{"formula": "(010)-oriented monoclinic SrLaO4 surface", "sg": "Cm, No. 8", "case": "d_slab = 6.1 Å", "xc": "BLYP", "remark": "doubtful: it includes the strain energy of another functional's geometry", "specific surface energy [J/m²]": 0.7}
{"formula": "(110)-oriented tetragonal CsBr2 surface", "sg": "I4/mmm, No. 139", "case": "d_slab = 13.8 Å", "xc": "HSE", "specific surface energy [J/m²]": 0.1}